First-principles data

* Ag3Mo3O9(AsO4) in P-1, #2: time-dependent r2SCAN main peak position of the TDDFT energy-loss function 24.0 eV
* Ni4Si in I4/m, #87: r2SCAN with the coupling to phonons Sommerfeld coefficient γ (r2SCAN, SOC-corrected where applicable) 11.45 mJ/(mol K²)
* Y5CuTe4 in I4/m: r²SCAN phonon mean free path at 50% cumulative lattice thermal conductivity at 300 K (BTE, r2SCAN) 24.4 nm, four-phonon contribution to the total scattering rate of heat-carrying phonons at 300 K (BTE, r2SCAN) 13.3 %
* AlSe in P63/mmc: DD-r2SCANH with spin-orbit coupling computed energy gap 2.26 eV
* CdP4 in P2_1/c, #14, (10-2)-oriented surface: r²SCAN γ_surf 0.70 J/m²
* ZrGe2O6 in P-31m, #162: r²SCAN B0 236 GPa
* BiPdSe in P213: r²SCAN B0 87 GPa
* BaMgBiF in P4/nmm: r2SCAN+rVV10 E_form -2.12 eV/atom